## Cu (space group Fm-3m, no. 225), ordered alloy formed by replacing 1 out of every 16 Cu atoms with Pd, neutral Cu15Pd cell of space group Im-3m, uniaxial tension along [110], other stress components relaxed
DFT (r2SCAN) results
bond length d of the most stretched Cu–Cu pair at a tensile strain of 8.8%: 2.786 angstrom
bond length d of the most stretched Cu–Cu pair at a tensile strain of 10%: 2.827 angstrom